DFT (PBEsol) run on barium iron niobium oxide Ba2FeNbO6 [Fm-3m], S at the O position, 1 out of 24 (remark: not the ground state; doubtful: the moment doesn't fit the electron count, so bands are partly filled on this k-mesh) finished: total magnetization of the cell = 19.58 μB, maximum local spin moment = 3.794 μB